Calculated properties

[HSE06+D3] niobium trisulfide-I in P-1, No. 2: formation enthalpy = -0.95 eV per atom
[HSE06+D3] BeBr2 in Ibam: formation enthalpy = -1.09 eV per atom; vs experiment: formation enthalpy -353.5 kJ/mol (298.15 K)
[rev-vdW-DF2] BeAlB4 in Cmcm, No. 63: formation enthalpy = -0.07 eV per atom
[r2SCAN meta-GGA] La4TiNb3VO15 in C2/m: formation enthalpy = -3.25 eV per atom
[r²SCAN+D4] Bi2S3 (bismuth(III) sulfide) in P-3m1, No. 164: formation enthalpy = -0.42 eV per atom; vs experiment: Bi2S3 (orthorhombic, Pnma): formation enthalpy -143.1 kJ/mol, or -0.2966 eV/atom (298 K)
[r2SCAN meta-GGA] monoclinic indium vanadate in C2/m, No. 12: formation enthalpy = -2.26 eV per atom
[r2SCAN meta-GGA] YCo2B2 in Fddd: formation enthalpy = -0.47 eV per atom
[r²SCAN+rVV10] GeSiSe4 in I-4, No. 82: formation enthalpy = -0.40 eV per atom
[r2SCAN meta-GGA] Hf4CuAl4C7 in R-3m: formation enthalpy = -0.60 eV per atom
[r2SCAN meta-GGA] Zr2GeN4 in Fd-3m: formation enthalpy = -1.08 eV per atom
[r²SCAN+rVV10] Bi17Te2 in R-3m, No. 166: formation enthalpy = -0.04 eV per atom
[r2SCAN meta-GGA] YTa2O5N in P2_1, No. 4: formation enthalpy = -3.05 eV per atom
[r²SCAN+rVV10] KB3Se5 in P2_1, No. 4: formation enthalpy = -0.43 eV per atom
[r²SCANh] Li2TiMoO6 in R3, No. 146: formation enthalpy = -2.57 eV per atom
[r2SCAN meta-GGA] Bi2SnS4 in R-3m, No. 166: formation enthalpy = -0.40 eV per atom
[r2SCAN meta-GGA] TlGa4Al3I16 in P1, No. 1: formation enthalpy = -0.65 eV per atom
[r2SCAN meta-GGA] Ti6Al2O in P-3m1, No. 164: formation enthalpy = -0.93 eV per atom
[r2SCAN meta-GGA] Be4O3(SeO4) in P1, No. 1: formation enthalpy = -2.13 eV per atom
[r2SCAN meta-GGA] In2P12N21 in C2/m, No. 12: formation enthalpy = -0.46 eV per atom
[r2SCAN meta-GGA] Th2NiB10 in Pbam, No. 55: formation enthalpy = -0.64 eV per atom
[r2SCAN meta-GGA] zinc-blende AlP in F-43m: formation enthalpy = -0.76 eV per atom; vs experiment: formation enthalpy -166.5 kJ/mol (single crystal, 298 K)
[r2SCAN meta-GGA] Ac4Ge3 in I-43d, No. 220: formation enthalpy = -0.87 eV per atom
[DFT (PBEsol)] PrNi2AlSi2 in Cmmm, No. 65: formation enthalpy = -0.70 eV per atom
[r²SCAN+rVV10] SrLa3Te4 in Pm-3m, No. 221: formation enthalpy = -1.87 eV per atom